Simulation summary

## θ-alumina (space group C2/m, monoclinic), (100) slab, 11.5 Å slab
WC results
electron affinity: 2.77 eV
lab value: Al2O3 (amorphous): electron affinity = 3 eV

## 2H β-gallium selenide, freestanding sheet, 3-layer
PET-OMat-S+D3(BJ) (machine-learned potential) results
cleavage energy: 0.31 J/m²